DFT results

| formula | system | method | remark | O 1s XPS binding energy shift (initial-state approximation) referenced to the mean of all O sites in the defect-free film [eV] | initial-state oxygen 1s core-electron binding energy minus that of the same atom without the defect [eV] |
|---|---|---|---|---|---|
| underdense amorphous InGaZnO$_{4}$ of density 5.53 g/cm³ | O atom (bonded to 2 In, 1 Ga and 1 Zn; 2.57 Å from the defect) at an O vacancy holding one H (charge +1; as H on metal; the missing O was bonded to 2 In, 1 Ga and 1 Zn; nearest metals Ga at 1.8 Å, In at 2.2 Å, In at 2.6 Å, Zn at 3.6 Å and Zn at 3.7 Å) | r²SCAN | not checked against measurements; a learned potential made the glass; includes a lasting rearrangement of the glass; without the cell's charged background, about 0.2 eV higher per unit of positive charge; with the core hole its sign may differ | 0.05 | 0.07 |
| amorphous In-Ga-Zn oxide (In:Ga:Zn = 2:1:1) | O atom (bonded to 1 In and 2 Ga; 2.74 Å from the defect) at interstitial H (charge -1; as a hydroxyl; nearest metals In at 2.6 Å, In at 2.6 Å, Ga at 2.6 Å, In at 3.0 Å and In at 3.1 Å) | r²SCAN | not checked against measurements; a learned potential made the glass; it may ionize in a larger cell; metals trap two of the electrons, and in HSE06 such forms are almost never as stable as charge +1; includes a lasting rearrangement of the glass; without the cell's charged background, about 0.2 eV higher per unit of positive charge; with the core hole its sign may differ | 0.43 | -0.02 |